DFT results

LaBiFe₂O₆ (R32), under 7.5 GPa pressure by DFT (PBEsol) (remark: doubtful) => density of states within about 0.2 eV of the Fermi energy 0.492 states/eV per atom
GeVCSn (R3m), under 2 GPa pressure by DFT-LDA => density of states within about 0.2 eV of the Fermi energy 0.592 states/eV per atom, mean Fermi velocity ⟨vF⟩ 5.154 10⁵ m/s
CoCu₃Al₃ (R3m), (0001)-plane biaxial strain: +2.4% by DFT-LDA => density of states within about 0.2 eV of the Fermi energy 0.519 states/eV per atom, spin polarization ratio near the Fermi energy -11.57 %, largest local spin magnetic moment μ_spin 0.478 μB
PtPb2 (P-3m1) by DFT (PBE) => density of states within about 0.2 eV of the Fermi energy 0.457 states/eV per atom, mean Fermi velocity ⟨vF⟩ 9.687 10⁵ m/s
TaWMo₃Cu (R3m) by r2SCAN meta-GGA => density of states within about 0.2 eV of the Fermi energy 0.640 states/eV per atom
HfWSi₄ (Cmmm) by DFT (PBE) => density of states within about 0.2 eV of the Fermi energy 0.325 states/eV per atom
TlBiMo₂O₆ (Pmm2) by DFT (PBEsol) => density of states within about 0.2 eV of the Fermi energy 0.328 states/eV per atom
CoCu3Al5 (P2/m), at 6 GPa by DFT (PBE) => density of states within about 0.2 eV of the Fermi energy 0.418 states/eV per atom, spin polarization ratio near the Fermi energy -3.46 %
ordered Zr₀.₅Ti₀.₅Ge (Amm2) by AM05 => density of states within about 0.2 eV of the Fermi energy 0.423 states/eV per atom
ordered Ni₂Hf₀.₅Zr₀.₅Si₂ (Cmmm) by optB88-vdW => density of states within about 0.2 eV of the Fermi energy 0.539 states/eV per atom
Ti4Al2CN (P-3m1), -1.5% biaxial strain in the (0001) plane, other dimensions held by r2SCAN+rVV10 => density of states within about 0.2 eV of the Fermi energy 0.411 states/eV per atom
GaBAsSb (R3m), on the lattice of GaBPSb by rev-vdW-DF2 => density of states within about 0.2 eV of the Fermi energy 0.406 states/eV per atom
HfTi₂NbSi₄ (Pmmm) by optB86b-vdW => density of states within about 0.2 eV of the Fermi energy 0.575 states/eV per atom
CuHf (Pm3̄m) by DFT-LDA (remark: doubtful) => density of states within about 0.2 eV of the Fermi energy 1.409 states/eV per atom
Ni₂CuZn₃ (P4/mmm) by AM05 => density of states within about 0.2 eV of the Fermi energy 0.352 states/eV per atom
Ta₂NbN₃ (P6̄2m) by DFT (PBE) => density of states within about 0.2 eV of the Fermi energy 0.126 states/eV per atom